Calculated properties

According to r2SCAN meta-GGA, ZnTeO$_{4}$ (P2/c) (at 4 GPa) (remark: without LO-TO splitting) has a maximum zone-center phonon frequency (no LO-TO splitting) of 809 cm⁻¹.